Relaxed structures from a DFT study of Pt on Si's site next to interstitial Li in Si (Fd-3m)

They can include metastable forms and reference structures, such as a clean host or a free molecule. Learned potentials proposed many of the starting structures, and made any amorphous part.

A periodic cell (LiPtSi255, charge -1), relaxed in r2SCAN:
257
Lattice="-10.8885 10.8885 10.8885 10.8885 -10.8885 10.8885 10.8885 10.8885 -10.8885" pbc="T T T"
Si 8.153 8.172 -5.454
Si 4.079 4.082 -4.073
Si 14.961 4.086 -4.085
Si 6.801 6.807 -4.086
Si 12.245 6.813 -4.096
Si 9.529 9.53 -4.104
Si 6.817 12.245 -4.11
Si 5.452 2.724 -2.719
Si 10.888 2.719 -2.716
Si 16.321 2.731 -2.724
Si 2.717 5.447 -2.714
Si 8.17 5.449 -2.725
Si 13.602 5.455 -2.728
Si 5.445 8.17 -2.724
Si 10.885 8.173 -2.733
Si 2.729 10.886 -2.727
Si 8.17 10.888 -2.736
Si 5.456 13.6 -2.736
Si 4.09 1.378 -1.353
Si 9.528 1.361 -1.356
Si 14.968 1.364 -1.359
Si 1.364 4.083 -1.354
Si 6.812 4.092 -1.361
Si 12.246 4.09 -1.361
Si 4.087 6.811 -1.361
Si 9.53 6.813 -1.364
Si 1.366 9.527 -1.362
Si 6.812 9.53 -1.367
Si 4.093 12.245 -1.367
Si 1.364 14.965 -1.357
Si 20.336 1.434 -1.279
Si 1.382 20.387 -1.231
Si 5.451 0.006 -0.004
Si 10.89 -0.001 0
Si 8.17 2.729 0.003
Si 13.608 2.728 0
Si 2.788 2.787 0.012
Si 5.48 5.481 0
Si 10.888 5.452 0.002
Si 2.727 8.169 0.003
Si 8.182 8.183 0.001
Si 0 10.885 0
Si 5.452 10.887 0.001
Si 2.728 13.603 -0.004
Si 1.407 1.368 1.2
Si 17.694 1.369 1.345
Li 1.369 -1.36 1.367
Si 4.109 -1.365 1.368
Si 6.811 1.364 1.362
Si 12.249 1.364 1.361
Si 4.131 4.136 1.363
Si 9.529 4.092 1.367
Si 14.965 4.091 1.364
Si 1.361 6.808 1.359
Si 6.83 6.83 1.366
Si 12.244 6.813 1.37
Si 4.09 9.528 1.365
Si 9.534 9.535 1.371
Si 1.361 12.246 1.357
Si 6.813 12.243 1.368
Si 4.092 14.957 1.362
Si 1.364 17.666 1.366
Si 19.094 -0.035 2.629
Si 0.036 2.685 2.633
Si 8.172 0.001 2.719
Si 13.608 -0.001 2.72
Si 2.77 0.095 2.72
Si 5.463 2.743 2.719
Si 10.89 2.726 2.725
Si 16.331 2.718 2.714
Si 13.607 5.449 2.73
Si 2.73 5.453 2.721
Si 8.177 5.461 2.734
Si -0.001 8.167 2.72
Si 5.455 8.173 2.733
Si 10.889 8.173 2.739
Si 2.72 10.887 2.719
Si 8.172 10.889 2.739
Si -0.003 13.604 2.719
Si 5.449 13.603 2.729
Si 2.729 16.317 2.725
Si -0.093 19.009 2.715
Si 1.355 -1.354 4.046
Si 17.713 -1.354 4.038
Si -1.348 1.348 4.006
Si 1.353 4.065 4.042
Si 9.531 -4.08 4.082
Si 14.965 -4.086 4.086
Si 6.814 -1.361 4.082
Si 12.249 -1.361 4.082
Si 4.125 1.393 4.112
Si 9.53 1.361 4.083
Si 14.971 1.361 4.078
Si 6.818 4.093 4.09
Si 12.247 4.088 4.092
Si -1.363 6.804 4.078
Si 4.084 6.811 4.086
Si 9.529 6.82 4.108
Si -4.091 9.528 4.093
Si 1.36 9.526 4.082
Si 6.813 9.53 4.105
Si -1.363 12.245 4.083
Si 4.077 12.244 4.082
Si 1.359 14.962 4.082
Si -1.393 17.654 4.109
Si 5.443 -5.445 5.447
Si 10.882 -5.438 5.448
Si 16.325 -5.449 5.447
Si 2.714 -2.716 5.418
Si 8.169 -2.72 5.444
Si 13.607 -2.723 5.446
Si -0.007 0.006 5.409
Si 10.889 -0.001 5.445
Si 16.345 -0.007 5.42
Si -2.705 2.703 5.4
Si 2.715 2.735 5.436
Si 8.172 2.722 5.446
Si 13.61 2.718 5.442
Si -5.441 5.44 5.44
Si 0.005 5.433 5.422
Si 5.447 5.45 5.447
Si -2.719 8.165 5.442
Si 2.721 8.168 5.446
Si -0.001 10.886 5.445
Si 5.435 10.893 5.446
Si -2.724 13.603 5.446
Si 2.718 13.607 5.445
Si 5.461 -0.002 5.452
Si 10.892 5.451 5.461
Si 8.181 8.186 5.485
Si -5.454 10.883 5.463
Si 0 16.316 5.45
Si 9.53 -6.796 6.814
Si 6.801 -4.074 6.803
Si 12.249 -4.081 6.808
Si 4.074 -1.358 6.792
Si 9.529 -1.36 6.808
Si 14.98 -1.359 6.793
Si 1.357 1.357 6.785
Si 6.814 1.361 6.812
Si 12.251 1.359 6.807
Si -1.359 4.07 6.779
Si 4.08 4.086 6.803
Si 9.528 4.08 6.809
Si 14.975 4.076 6.8
Si -4.077 6.8 6.8
Si 1.357 6.796 6.794
Si 6.804 6.808 6.815
Si 12.239 6.821 6.834
Si -6.825 9.536 6.837
Si -1.361 9.525 6.807
Si 4.08 9.526 6.808
Si -4.082 12.247 6.81
Si 1.359 12.246 6.808
Si 6.792 12.246 6.812
Si -1.362 14.963 6.811
Si 9.527 9.551 6.874
Si 10.84 -8.162 8.218
Si 8.156 -5.433 8.164
Si 5.432 -2.715 8.161
Si 10.888 -2.722 8.17
Si 2.714 0.001 8.155
Si 8.168 -0.002 8.173
Si -0.002 2.717 8.152
Si 5.437 2.717 8.164
Si 10.889 2.718 8.17
Si -2.714 5.43 8.153
Si 2.716 5.442 8.165
Si 8.162 5.433 8.169
Si 13.611 5.432 8.161
Si -5.433 8.165 8.161
Si 0.001 8.159 8.162
Si 5.439 8.168 8.174
Si 10.899 8.186 8.238
Si -8.192 10.876 8.241
Si -2.72 10.887 8.17
Si 2.721 10.888 8.17
Si 8.156 10.935 8.215
Si 6.745 -6.746 9.521
Si 4.053 -4.055 9.527
Si 9.523 -4.08 9.529
Si 1.35 -1.352 9.522
Si 6.797 -1.359 9.527
Si -1.355 1.353 9.52
Si 4.074 1.356 9.524
Si 9.526 1.359 9.533
Si -4.054 4.053 9.519
Si 1.356 4.074 9.522
Si 6.795 4.074 9.528
Si -6.731 6.73 9.503
Si -1.358 6.794 9.522
Si 4.075 6.799 9.528
Si 9.508 6.795 9.533
Si -4.078 9.523 9.531
Si 1.36 9.521 9.527
Si 6.802 9.523 9.533
Si -8.074 8.073 10.844
Si 8.086 -8.087 10.869
Si 5.402 -5.404 10.888
Si 10.888 -5.441 10.887
Si 2.702 -2.704 10.892
Si 8.159 -2.721 10.888
Si -0.002 0.001 10.89
Si 5.435 -0.001 10.891
Si -2.705 2.704 10.891
Si 2.703 2.705 10.889
Si 8.157 2.716 10.892
Si -5.401 5.399 10.893
Si 0 5.435 10.889
Si 5.406 5.407 10.889
Si 10.88 5.435 10.884
Si 8.1 8.098 10.897
Si -2.716 8.158 10.885
Si 2.718 8.16 10.892
Si 5.439 10.887 10.887
Si 9.522 9.481 12.079
Si 9.52 -6.807 12.235
Si 9.523 -1.362 12.25
Si -4.07 6.795 12.25
Si -1.359 9.525 12.246
Si 4.079 9.526 12.248
Si 6.796 -4.078 12.252
Si 4.074 -1.358 12.258
Si 1.352 1.353 12.259
Si 6.794 1.357 12.256
Si -1.356 4.074 12.256
Si 4.056 4.057 12.254
Si 9.522 4.076 12.251
Si 1.359 6.796 12.253
Si 6.751 6.756 12.251
Si 8.169 -5.444 13.602
Si 5.438 -2.72 13.618
Si 2.714 -0.003 13.628
Si 8.16 -0.003 13.614
Si -0.002 2.715 13.627
Si 5.426 2.71 13.623
Si -2.716 5.438 13.617
Si 2.714 5.432 13.621
Si 8.144 5.424 13.607
Si -5.431 8.157 13.613
Si 0 8.166 13.608
Si 5.435 8.157 13.609
Si 6.806 -6.808 14.96
Si 4.077 -4.078 14.985
Si 1.354 -1.355 14.998
Si -1.36 1.359 14.997
Si 4.067 1.357 14.997
Si -4.08 4.078 14.98
Si 1.357 4.074 14.993
Si 6.794 4.069 14.978
Si -6.803 6.8 14.968
Si 2.717 -2.719 16.356
Si -0.003 0.001 16.373
Si -2.725 2.724 16.352
Si 2.701 2.706 16.374
Si 1.336 1.359 17.762
Pt -0.034 0.036 21.709

A periodic cell (LiPtSi255, charge -1), relaxed in HSE06:
257
Lattice="-10.8781 10.8781 10.8781 10.8781 -10.8781 10.8781 10.8781 10.8781 -10.8781" pbc="T T T"
Si 8.145 8.166 -5.451
Si 4.075 4.08 -4.071
Si 14.947 4.083 -4.083
Si 6.795 6.802 -4.085
Si 12.234 6.808 -4.095
Si 9.521 9.522 -4.103
Si 6.811 12.235 -4.109
Si 5.448 2.723 -2.719
Si 10.878 2.718 -2.716
Si 16.305 2.729 -2.723
Si 2.715 5.443 -2.713
Si 8.162 5.445 -2.725
Si 13.589 5.451 -2.728
Si 5.439 8.164 -2.724
Si 10.875 8.166 -2.733
Si 2.727 10.876 -2.727
Si 8.163 10.879 -2.736
Si 5.452 13.588 -2.736
Si 4.087 1.379 -1.354
Si 9.518 1.361 -1.356
Si 14.953 1.364 -1.36
Si 1.362 4.081 -1.355
Si 6.806 4.089 -1.361
Si 12.235 4.088 -1.362
Si 4.083 6.806 -1.362
Si 9.521 6.807 -1.365
Si 1.365 9.519 -1.362
Si 6.806 9.523 -1.368
Si 4.09 12.234 -1.368
Si 1.362 14.952 -1.358
Si 20.312 1.439 -1.271
Si 1.386 20.362 -1.222
Si 5.445 0.008 -0.005
Si 8.163 2.729 0.002
Si 13.595 2.727 -0.002
Si 2.794 2.793 0.007
Si 10.878 5.448 0
Si 5.477 5.479 -0.001
Si 2.724 8.162 0.002
Si 8.175 8.178 -0.001
Si 5.447 10.878 -0.001
Si 2.726 13.59 -0.006
Si 1.415 1.371 1.186
Si 17.677 1.368 1.344
Li 1.367 -1.362 1.367
Si 4.106 -1.363 1.366
Si 6.805 1.364 1.359
Si 12.237 1.364 1.358
Si 4.131 4.137 1.361
Si 9.52 4.09 1.365
Si 14.951 4.087 1.361
Si 1.36 6.803 1.356
Si 6.825 6.827 1.363
Si 12.233 6.807 1.367
Si 4.087 9.52 1.362
Si 9.526 9.527 1.368
Si 1.361 12.235 1.354
Si 6.807 12.232 1.365
Si 4.088 14.943 1.359
Si 1.363 17.649 1.366
Si 19.08 -0.038 2.619
Si 0.04 2.68 2.623
Si 8.164 0.002 2.715
Si 13.595 0 2.716
Si 2.766 0.099 2.712
Si 5.459 2.742 2.715
Si 10.879 2.726 2.721
Si 16.315 2.716 2.711
Si 2.727 5.449 2.717
Si 13.594 5.445 2.726
Si 8.17 5.457 2.73
Si -0.001 8.16 2.716
Si 5.451 8.167 2.729
Si 10.879 8.167 2.735
Si 2.718 10.877 2.715
Si 8.164 10.879 2.735
Si -0.002 13.591 2.715
Si 5.444 13.591 2.724
Si 2.727 16.302 2.722
Si -0.097 18.992 2.708
Si 1.351 -1.351 4.036
Si 17.698 -1.351 4.031
Si -1.345 1.346 3.996
Si 1.351 4.061 4.034
Si 9.522 -4.075 4.077
Si 14.95 -4.081 4.08
Si 6.808 -1.359 4.077
Si 12.237 -1.359 4.076
Si 4.121 1.392 4.106
Si 9.521 1.36 4.077
Si 14.956 1.361 4.073
Si 6.812 4.09 4.084
Si 12.235 4.086 4.087
Si -1.362 6.8 4.073
Si 4.081 6.806 4.08
Si 9.521 6.815 4.104
Si -4.088 9.52 4.088
Si 1.358 9.518 4.076
Si 6.807 9.522 4.1
Si -1.362 12.234 4.077
Si 4.074 12.234 4.076
Si 1.358 14.947 4.077
Si -1.392 17.638 4.103
Si 5.438 -5.439 5.44
Si 10.872 -5.432 5.441
Si 16.31 -5.442 5.44
Si 2.71 -2.711 5.408
Si 8.161 -2.716 5.438
Si 13.594 -2.719 5.439
Si -0.007 0.007 5.4
Si 5.455 -0.001 5.445
Si 10.879 0 5.438
Si 16.33 -0.006 5.411
Si -2.701 2.7 5.39
Si 2.712 2.734 5.428
Si 8.164 2.719 5.439
Si 13.597 2.716 5.436
Si 0.006 5.427 5.414
Si 5.442 5.446 5.44
Si -2.717 8.158 5.436
Si 2.718 8.162 5.439
Si -0.001 10.877 5.438
Si 5.43 10.884 5.44
Si -2.721 13.591 5.439
Si 2.715 13.594 5.438
Si 0 16.302 5.443
Si 10.882 5.448 5.456
Si 8.174 8.18 5.48
Si -5.45 10.873 5.457
Si 9.521 -6.788 6.806
Si 6.795 -4.07 6.796
Si 12.238 -4.076 6.8
Si 4.069 -1.356 6.783
Si 9.52 -1.358 6.801
Si 14.967 -1.357 6.784
Si 1.355 1.357 6.775
Si 6.807 1.36 6.804
Si 12.239 1.359 6.799
Si -1.358 4.066 6.769
Si 4.076 4.083 6.794
Si 9.519 4.076 6.8
Si 14.961 4.073 6.792
Si -4.074 6.795 6.792
Si 1.356 6.79 6.785
Si 6.798 6.802 6.807
Si 12.226 6.817 6.829
Si -6.82 9.529 6.832
Si -1.36 9.517 6.799
Si 4.075 9.518 6.8
Si -4.078 12.237 6.801
Si 1.357 12.236 6.801
Si 6.786 12.234 6.804
Si -1.361 14.95 6.803
Si 9.518 9.544 6.869
Si 2.711 0.002 8.145
Si -0.002 2.715 8.142
Si -2.711 5.426 8.143
Si 10.826 -8.153 8.212
Si 8.148 -5.427 8.155
Si 5.426 -2.711 8.15
Si 10.878 -2.718 8.161
Si 8.16 -0.001 8.163
Si 5.432 2.715 8.154
Si 10.878 2.717 8.161
Si 2.714 5.438 8.155
Si 8.154 5.428 8.158
Si 13.597 5.428 8.152
Si -5.429 8.159 8.152
Si 0.001 8.151 8.152
Si 5.433 8.162 8.164
Si 10.889 8.181 8.233
Si -8.187 10.865 8.237
Si -2.718 10.878 8.161
Si 2.717 10.878 8.161
Si 8.149 10.929 8.209
Si 6.736 -6.737 9.51
Si 9.514 -4.076 9.518
Si 4.049 -4.049 9.515
Si 6.79 -1.357 9.516
Si 1.349 -1.35 9.511
Si -1.353 1.352 9.508
Si 4.07 1.356 9.513
Si 9.517 1.359 9.522
Si -4.05 4.049 9.508
Si 1.355 4.071 9.511
Si 6.788 4.071 9.517
Si -6.723 6.722 9.492
Si -1.357 6.788 9.51
Si 4.071 6.794 9.517
Si 9.498 6.788 9.522
Si -4.075 9.516 9.521
Si 1.358 9.513 9.516
Si 6.795 9.515 9.521
Si -8.061 8.06 10.84
Si 8.073 -8.073 10.862
Si 5.396 -5.397 10.877
Si 10.877 -5.435 10.876
Si 2.699 -2.7 10.88
Si 8.151 -2.717 10.876
Si -0.002 0.002 10.878
Si 5.429 0 10.879
Si 10.878 -0.002 10.876
Si -2.703 2.702 10.879
Si 2.7 2.703 10.877
Si 8.149 2.715 10.88
Si -5.395 5.394 10.882
Si 0 5.43 10.877
Si 5.399 5.401 10.877
Si 10.87 5.432 10.873
Si 8.085 8.084 10.882
Si -2.713 8.151 10.873
Si 2.715 8.153 10.88
Si 0.001 10.878 10.876
Si 5.434 10.878 10.875
Si 9.51 9.466 12.054
Si 9.511 -6.8 12.223
Si 6.79 -4.074 12.239
Si 4.07 -1.356 12.245
Si 9.513 -1.359 12.237
Si 1.35 1.352 12.247
Si 6.787 1.357 12.243
Si -1.355 4.071 12.243
Si 4.051 4.053 12.241
Si 9.514 4.073 12.237
Si 6.741 6.747 12.238
Si -4.066 6.789 12.237
Si 1.357 6.79 12.24
Si -1.357 9.517 12.233
Si 4.075 9.518 12.234
Si 8.162 -5.438 13.589
Si 5.433 -2.717 13.604
Si 2.711 -0.002 13.614
Si 8.151 -0.002 13.6
Si -0.002 2.713 13.613
Si 5.42 2.708 13.609
Si -2.714 5.433 13.603
Si 2.711 5.427 13.607
Si 8.136 5.419 13.593
Si -5.425 8.151 13.6
Si 0 8.159 13.594
Si 5.429 8.151 13.594
Si 6.8 -6.8 14.944
Si 4.073 -4.073 14.969
Si 1.352 -1.353 14.984
Si -1.359 1.358 14.982
Si 4.062 1.357 14.982
Si -4.076 4.075 14.964
Si 1.356 4.071 14.979
Si 6.787 4.066 14.962
Si -6.796 6.795 14.952
Si 5.442 -5.443 16.312
Si 2.715 -2.716 16.34
Si -2.723 2.722 16.336
Si -0.004 0.002 16.358
Si 2.697 2.703 16.359
Si 1.333 1.359 17.747
Pt -0.031 0.037 21.685

A periodic cell (LiPtSi255, charge -1, net moment 2 μB), relaxed in HSE06:
257
Lattice="-10.8781 10.8781 10.8781 10.8781 -10.8781 10.8781 10.8781 10.8781 -10.8781" pbc="T T T"
Si 9.566 9.466 -9.466
Li 12.196 9.51 -9.51
Si 8.181 10.848 -8.164
Si 10.815 8.063 -8.062
Si 6.796 9.523 -6.797
Si 12.239 9.512 -6.786
Si 9.518 12.235 -6.814
Si 9.485 6.72 -6.72
Si 10.881 5.395 -5.395
Si 8.144 8.158 -5.426
Si 5.435 10.875 -5.435
Si 10.871 10.882 -5.443
Si 9.513 4.051 -4.05
Si 14.956 4.079 -4.079
Si 6.791 6.795 -4.07
Si 12.236 6.795 -4.072
Si 4.075 9.52 -4.076
Si 9.518 9.517 -4.079
Si 6.8 12.238 -4.084
Si 5.427 2.715 -2.715
Si 10.88 2.702 -2.702
Si 16.321 2.725 -2.724
Si 2.714 5.438 -2.716
Si 8.153 5.433 -2.712
Si 13.598 5.439 -2.716
Si 5.434 8.159 -2.714
Si 10.875 8.158 -2.717
Si 8.158 10.879 -2.721
Si 5.439 13.596 -2.722
Si 4.054 1.361 -1.361
Si 9.514 1.352 -1.352
Si 14.97 1.359 -1.359
Si 6.789 4.076 -1.357
Si 12.24 4.076 -1.355
Si 4.075 6.798 -1.359
Si 9.516 6.796 -1.357
Si 6.799 9.519 -1.36
Si 4.079 12.237 -1.361
Si 1.358 14.959 -1.36
Si 4.11 17.641 -1.386
Si 2.741 19.008 -0.074
Si 5.423 0.006 -0.006
Si 10.881 0 0
Si 16.337 0.001 -0.001
Pt 21.603 0.02 -0.02
Si 2.686 2.699 0.012
Si 8.153 2.718 0.002
Si 13.606 2.718 0
Si 5.432 5.438 0.004
Si 10.878 5.437 0.002
Si 2.716 8.157 0.002
Si 8.157 8.158 0.001
Si 5.438 10.878 0
Si 10.874 10.879 0.001
Si 2.717 13.596 -0.003
Si 5.451 16.302 0.002
Si 1.29 1.309 1.301
Si 17.722 1.353 1.34
Si 4.062 4.074 1.35
Si 4.072 -1.361 1.361
Si 9.516 -1.352 1.352
Si 14.97 -1.356 1.356
Si 6.79 1.358 1.359
Si 12.242 1.36 1.359
Si 9.516 4.078 1.361
Si 14.969 4.075 1.36
Si 1.356 6.795 1.357
Si 6.796 6.798 1.359
Si 12.239 6.797 1.362
Si -1.361 9.517 1.361
Si 4.078 9.517 1.359
Si 9.517 9.517 1.362
Si 1.355 12.237 1.357
Si 6.8 12.236 1.36
Si -1.36 14.957 1.361
Si 4.078 14.952 1.358
Si 1.361 17.664 1.366
Si 5.434 -2.719 2.719
Si 10.881 -2.704 2.704
Si 16.321 -2.721 2.721
Si 8.156 0.004 2.717
Si 13.606 0 2.716
Si 2.741 0.074 2.748
Si 0.009 2.701 2.699
Si 5.437 2.732 2.713
Si 10.879 2.719 2.717
Si 16.344 2.705 2.702
Si 2.716 5.437 2.719
Si 8.16 5.443 2.721
Si 13.603 5.434 2.718
Si 0.001 8.157 2.72
Si 5.439 8.159 2.721
Si 10.879 8.158 2.722
Si -2.721 10.877 2.72
Si 2.713 10.877 2.714
Si 8.159 10.878 2.722
Si -0.003 13.595 2.72
Si 5.437 13.596 2.717
Si 2.722 16.312 2.723
Si 4.08 -4.081 4.081
Si 9.518 -4.055 4.055
Si 14.957 -4.078 4.078
Si 6.797 -1.356 4.076
Si 12.242 -1.356 4.075
Si 4.11 1.386 4.116
Si 9.518 1.362 4.078
Si 14.97 1.361 4.07
Si -4.074 4.076 4.073
Si 1.349 4.077 4.07
Si 6.799 4.085 4.079
Si 12.238 4.079 4.077
Si -1.361 6.795 4.075
Si 4.077 6.798 4.078
Si 9.517 6.803 4.083
Si 1.361 9.516 4.082
Si 6.799 9.518 4.082
Si -1.362 12.235 4.082
Si 4.07 12.235 4.07
Si 1.358 14.95 4.083
Si 5.44 -5.439 5.44
Si 10.875 -5.404 5.405
Si 16.312 -5.441 5.441
Si 2.722 -2.723 5.445
Si 8.157 -2.714 5.434
Si 13.597 -2.718 5.439
Si 10.879 0.002 5.436
Si -2.715 2.715 5.432
Si 2.712 2.733 5.444
Si 8.159 2.722 5.439
Si 13.603 2.716 5.43
Si 0.002 5.44 5.438
Si 5.441 5.446 5.442
Si 10.88 5.44 5.438
Si -2.718 8.157 5.435
Si 2.725 8.16 5.444
Si 8.167 8.169 5.448
Si 13.594 8.159 5.441
Si 0 10.876 5.441
Si 5.429 10.883 5.426
Si -2.725 13.59 5.445
Si 2.72 13.594 5.439
Si 5.451 -0.002 5.454
Si 9.514 -6.748 6.748
Si 14.951 -6.8 6.8
Si 6.797 -4.072 6.797
Si 12.237 -4.077 6.795
Si 4.078 -1.358 6.804
Si 9.519 -1.358 6.797
Si 1.358 1.36 6.797
Si 6.806 1.363 6.807
Si 12.24 1.361 6.795
Si -1.361 4.079 6.794
Si 4.08 4.086 6.802
Si 9.517 4.084 6.799
Si 14.958 4.076 6.792
Si -4.079 6.799 6.794
Si 1.36 6.801 6.799
Si 6.804 6.806 6.802
Si 12.227 6.808 6.802
Si -1.362 9.517 6.8
Si 4.091 9.518 6.803
Si 9.516 9.533 6.815
Si -4.089 12.235 6.802
Si 1.362 12.233 6.803
Si 6.786 12.238 6.781
Si 10.855 -8.093 8.094
Si 13.59 5.434 8.145
Si -5.441 8.165 8.147
Si 8.153 -5.433 8.151
Si 5.437 -2.716 8.161
Si 10.876 -2.72 8.157
Si 2.717 0.003 8.16
Si 8.163 0 8.162
Si 13.593 0 8.161
Si 0 2.723 8.157
Si 5.439 2.723 8.161
Si 10.879 2.721 8.155
Si -2.719 5.439 8.156
Si 2.725 5.449 8.162
Si 8.164 5.446 8.163
Si 0.001 8.161 8.16
Si 5.466 8.176 8.173
Si 10.888 8.179 8.177
Si -2.725 10.876 8.16
Si 2.728 10.878 8.161
Si 8.17 10.929 8.151
Si 9.551 -9.44 9.44
Si 6.786 -6.781 9.519
Si 12.229 -6.806 9.508
Si 4.07 -4.07 9.521
Si 9.517 -4.081 9.516
Si 1.355 -1.356 9.52
Si 6.8 -1.359 9.52
Si 12.234 -1.361 9.519
Si -1.358 1.36 9.517
Si 4.079 1.361 9.519
Si 9.521 1.362 9.519
Si -4.072 4.071 9.516
Si 1.362 4.083 9.517
Si 6.8 4.084 9.518
Si -1.361 6.8 9.517
Si 4.092 6.808 9.518
Si 9.518 6.814 9.521
Si -4.088 9.519 9.52
Si 1.364 9.52 9.518
Si 6.844 9.539 9.525
Si 12.169 9.577 9.569
Si 8.17 -8.151 10.827
Si 5.428 -5.426 10.874
Si 10.877 -5.445 10.874
Si 2.712 -2.714 10.879
Si 8.159 -2.722 10.878
Si 5.438 0 10.879
Si 10.874 -0.001 10.878
Si -2.715 2.716 10.878
Si 2.715 2.718 10.879
Si 8.158 2.721 10.877
Si 0.001 5.442 10.877
Si 5.435 5.435 10.882
Si 10.871 5.443 10.874
Si -2.722 8.162 10.874
Si 2.728 8.162 10.878
Si 8.181 8.165 10.909
Si 9.516 -6.815 12.224
Si 6.799 -4.082 12.238
Si 4.078 -1.359 12.239
Si 1.356 1.359 12.239
Si 6.799 1.36 12.238
Si -1.359 4.082 12.236
Si 4.075 4.076 12.236
Si -4.081 6.802 12.235
Si 1.364 6.803 12.234
Si 6.796 6.797 12.234
Si 8.167 -5.448 13.587
Si 5.439 -2.721 13.597
Si 2.716 -0.001 13.599
Si -0.002 2.721 13.599
Si 5.434 2.714 13.597
Si -2.721 5.444 13.592
Si 2.719 5.439 13.596
Si 8.144 5.426 13.599
Si 4.077 -4.078 14.958
Si 1.356 -1.357 14.961
Si 6.796 -1.359 14.958
Si -1.361 1.362 14.96
Si 4.075 1.359 14.958
Si -4.081 4.082 14.95
Si 1.359 4.083 14.955
Si 6.791 4.07 14.961
Si 5.441 -5.442 16.311
Si -0.001 0.004 16.323
Si 5.432 -0.004 16.319
Si -2.725 2.728 16.311
Si 2.714 2.716 16.318
Si 4.062 -1.349 17.682
Si 1.351 1.37 17.685
Si 2.686 -0.012 19.058
